Computed values

Within HSE06 on r2SCAN geometries, an In atom (bonded to 5 O; 3.86 Å from the defect) at an O vacancy (charge 0; the missing O was bonded to 1 In, 1 Ga and 1 Zn; nearest metals Zn at 1.6 Å, Ga at 1.9 Å, In at 1.9 Å, Ga at 2.6 Å and Ga at 3.0 Å) in amorphous InGaZnO4 (remark: such values missed their lab check, which had only other elements; a learned potential made the glass) is found to have a quadrupole coupling C_Q of ¹¹⁵In of 369 MHz.